Calculated properties

When monoclinic La₆As₂SbBi₃ (space group C2/m) is calculated with PET-MAD-S 1.6 (machine-learned potential), the formation energy is -1.48 eV per atom.